Calculated properties

PET-OMAD-S (machine-learned potential) gives In3NPAs in P3m1 (+1.5% (0001) biaxial strain) a volume of 23.2 Å³ per atom. PET-OMat-S+D3(BJ) (machine-learned potential) gives Na4BaN2 in I41/amd (at 4 GPa) a volume of 19.5 Å³ per atom. rigid-ion Morse (force field) gives MgZnO2 in R-3m (+0.8% biaxial strain in the (0001) plane) a volume of 9.4 Å³ per atom. MACE-MPA-0+D3(BJ) (machine-learned potential) predicts that BaPbZr2O6 in Amm2 (+1.5% (001) biaxial strain) has a volume of 15.3 Å³ per atom.